Computed values

α-quartz silicon dioxide, As-for-Si substitution neighboring a N-for-O substitution, charge -1, spin 1/2, about C1 symmetry, nucleus: O with 1 Si at 1.60 Å and 1 As at 1.95 Å, 1.95 Å from the atom with the most spin | r2SCAN on HSE06 geometries (remark: this charge is never the stable one) | spin density integrated over the atom's Voronoi cell: 0.230 electrons
H⁻ formation from gaseous AlH2F by electron-induced ion-pair dissociation, leaving AlHF⁺ | r2SCAN-D4//ωB97X-D3(BJ) (remark: not checked against measurements) | thermodynamic threshold (T = 0 K): 10.63 eV
niobium metal (Nb), vacancy-assisted diffusion of substitutional Ge on Nb sites, path: the lowest for long-range travel | RPBE (remark: an unconfirmed saddle; the same calculation in PBEsol missed its lab check) | migration volume ΔV_m = ∂E_m/∂P: 2.4 Å3 | minimum ∂E_m/∂ε_biax over orientations, (110) plane, tensile strain positive: -29 meV/% | strain derivative of the migration barrier for biaxial strain in the (110) plane (tensile positive), maximum over orientations: 4 meV/% | dE_m/dε (uniaxial stress ∥ [100], tensile ε > 0): -7 meV/%
H interstitial near the Si(111) interface with SiO2, within amorphous SiO2, 5.3 Å off interface 2, attached to 1 O in charge state q = +1, to 1 Si in charge state q = -1 | HISS (remark: one site in one model; shallow levels aren't counted) | stable defect charge at E_F − E_V = 0, with E_V that of Si: 1 e | stable defect charge at the n-type limit of the Si gap (E_F = E_CBM): -1 e
bare Cu(111), ordered monolayer of the amine C4H11N (R-NH2 → RNH2*, R = butyl), 4.55 molecules per nm², 1 per cell | optB88-vdW on rev-vdW-DF2 geometries (remark: this kind of calculation missed its lab check; such changes were mostly too negative; noisy by about 0.05 eV) | work function change upon coating: -2.83 eV
gas-phase electron-impact dissociative ionization e + CH3CHFCH3 → CH3CHF⁺ + CH3 + 2e, parent molecule: 2-fluoropropane | ωB97M-V//ωB97X-D3(BJ) | thermodynamic threshold (T = 0 K): 11.66 eV
Ru(C6H6)(chd) adsorbed on Ru(0001) precovered with 2.5 CN per nm², 1.59 nm² cell, chd: 1,3-cyclohexadiene | RPBE//rev-vdW-DF2 (remark: the same calculation in rev-vdW-DF2 missed its lab check on clean surfaces) | E_ads (negative if bound): 0.04 eV | E_ads − E_ads(clean surface), positive if weaker: -0.16 eV
superlattice of alternating (111) layers of perovskite SrTiO3 and BaTiO3, 3 and 1 cation planes in turn, stress-free, space group Cm, pseudocubic axes a ≤ b ≤ c, single domain at 0 K and fixed strain | r2SCAN+rVV10 with PBEsol's Born charges and ε∞ (remark: this method missed its lab check; seems to include a switch that may be irreversible; the cell is polar, so this may be a frozen ferroelectric's response; omits the quantum motion that keeps real SrTiO3 non-polar) | effective dielectric permittivity across the layers for a field swing of ±1 MV/cm: 348 | polarization induced by 1 MV/cm (normal to the layers, in the stiffer sense): 24.34 μC/cm² | energy density stored at 1 MV/cm (normal to the layers, in the stiffer sense): 4.64 J/cm³ | polarization induced by 1 MV/cm (normal to the layers, in the softer sense): 37.02 μC/cm² | energy density stored at 1 MV/cm (normal to the layers, in the softer sense): 4.76 J/cm³